Simulation summary

| Crystal | System | Method | Remark | Reorganization energy in charge state -1, from the optimized geometry of charge state 0 [eV] | Electron–phonon coupling strength (Huang–Rhys factor) in charge state -1, from the geometry of charge state 0 |
|---|---|---|---|---|---|
| baddeleyite-type hafnium oxide | Se atom occupying an O lattice site, on the O site with 3 Hf neighbours at a mean 2.08 Å, net spin 0 μB at charge 0 and 1 μB at charge -1 | DD-r²SCAN | from an extrapolated curve; such values missed their lab check | 0.70 | 19 |